rock-salt TiN (Fm-3m) was studied in PET-MAD-S 1.6 (machine-learned potential), where its E_form equals -1.99 eV/atom. When it is measured, the formation enthalpy is -80.5 kcal/mol (face-centred cubic).
A 2D sheet of ZrSSe (C2/m, No. 12) (2L) was studied in DFT (LDA), where its cleavage energy E_cl equals 0.26 J/m2.
The (11-20) surface of EuGe2-type CaSi2 (P-3m1) (9.7 Å film) was studied in MACE-MPA-0 (machine-learned potential), where its γ_surf equals 0.80 J/m2.
Within PET-MAD-S 1.6 (machine-learned potential), MoSi7C8 (R3m, No. 160) is found to have an E_form of -0.20 eV/atom.